{"formula": "palmierite-type Ba3Nb2O8", "sg": "R-3m", "case": "S substituting for O (5-fold site), 12.5% S", "xc": "hybrid DFT (HSE06)", "computed largest gap near E_F [eV]": 5.052, "computed E_gap (HOMO-LUMO) [eV]": 5.052}
{"formula": "monoclinic RbAuZnS2", "sg": "C2/m, no. 12", "case": "As(S) defect, 1 of 12 replaced", "xc": "hybrid DFT (HSE06)", "computed largest gap near E_F [eV]": 2.294, "computed E_gap (HOMO-LUMO) [eV]": 0.000}
{"formula": "triclinic ordered Mg0.5Hg0.5S", "sg": "P1, no. 1", "case": "Ag(Mg) defect (site 1 of 2), 1 of 8 replaced", "xc": "hybrid DFT (HSE06)", "remark": "doubtful: the cells may differ in a second way, such as a distortion that only some of them made, so their differences needn't come from the stated change", "computed largest gap near E_F [eV]": 1.730}
{"formula": "beta-Zn2V2O7", "sg": "C2/m, no. 12", "case": "Co(V) defect, doped with 25% cobalt", "xc": "HSEsol", "computed largest gap near E_F [eV]": 2.396, "computed E_gap (HOMO-LUMO) [eV]": 2.396}